Calculated properties

wurtzite GaN [P63mc], As on N's site next to Mg on Ga's site, charge 0, spin 1/2, about C3v symmetry, nucleus: Ga with 3 N at 1.92 to 1.94 Å and 1 As at 2.29 Å, 2.29 Å from the atom with the most spin, mean of 3 alike by HSE06 hybrid DFT (remark: the isotropic part lacks core polarization) -> isotropic ⁶⁹Ga hyperfine coupling a -38.0 MHz, axial ⁶⁹Ga hyperfine coupling b (A∥ = a + 2b) 4.89 MHz
beta-Ga2O3, Ca–Zr complex (Ca(Ga)–Zr(Ga)), charge +1, spin 1/2, on the Ga site with 6 O at a mean 2.00 Å and the Ga site with 6 O at a mean 2.00 Å, about C1 symmetry, nucleus: Ga with 4 O at 1.80 to 1.91 Å, 1.91 Å from the atom with the most spin by PBEsol on HSE06 geometries (remark: the isotropic part lacks core polarization) -> isotropic ⁶⁹Ga hyperfine coupling a -55.3 MHz, axial ⁶⁹Ga hyperfine coupling b (A∥ = a + 2b) 1.50 MHz
cubic GaP, Ti incorporated on the Ga sublattice (Ti(Ga)), charge 0, spin 1/2, about D2 symmetry, nucleus: Ga with 4 P at 2.35 to 2.36 Å, 3.89 Å from the atom with the most spin, mean of 4 alike by HSE06 hybrid DFT (remark: the isotropic part lacks core polarization) -> isotropic ⁶⁹Ga hyperfine coupling a 65.1 MHz, axial ⁶⁹Ga hyperfine coupling b (A∥ = a + 2b) 2.65 MHz
zinc-blende GaAs [F-43m], Be–O complex (Be(Ga)–O(As)), charge -1, spin 1/2, about Cs symmetry, nucleus: Ga with 3 As at 2.46 Å, with the most spin by r2SCAN on HSE06 geometries (remark: this charge is never the stable one; the isotropic part lacks core polarization; in a test radical the isotropic part was over 25% off the all-electron value) -> isotropic ⁶⁹Ga hyperfine coupling a 1771 MHz, axial ⁶⁹Ga hyperfine coupling b (A∥ = a + 2b) 79.4 MHz